formula  symmetry  system  theory  remark  result
AlH₂F  No. 123  -  DFT (PBE)  -  mass per unit volume 1.874 g/cc; mean nearest-neighbour (NN) spacing 1.735 angstrom; a 3.399 angstrom; c lattice constant 3.682 angstrom; mean Al-site bond distance (CN = 4) 1.699 angstrom
WMoS2Se2  -  sheet, +3.2% uniaxial strain along a shortest lattice vector  GFN1-xTB (tight binding)  without LO-TO splitting  maximum zone-center phonon frequency (no LO-TO splitting) 386 cm-1
Ag₃CuSn₂ intermetallic  No. 71  -  DFT (PBE)  -  electronic DOS in a window of about ±0.2 eV centered on the Fermi energy 0.364 states/eV per atom
indium aluminum oxide InAlO₃  No. 155  +1.5% [11̄00] uniaxial strain  DFT (LDA)  -  atomic volume 10.4 Å³ per atom